α-B [R-3m]; HSE06; magnetization M: 0.00 μ_B/atom